Computed values

Y2SnGe [C2/m], 2 + 2 superlattice
functional: MACE-MPA-0 (machine-learned potential)
atomic volume: 25.4 Å³ per atom

cubic intermetallic Mn2CoSn [#216]
functional: DFT-LDA
remark: doubtful
density of electronic states g(E) within roughly 0.4 eV on either side of the Fermi level: 1.039 states/eV per atom
spin polarization near the Fermi level: 46.16 %
maximum spin magnetic moment on a single atom: 2.743 μ_B